Computed values

diffusion of the Si self-interstitial along the (103)[010] symmetric tilt grain boundary in C11b WSi2; DFT-PBEsol (remark: not checked against measurements); migration barrier in the easiest direction minus the bulk's, plus the segregation energy: -1.11 eV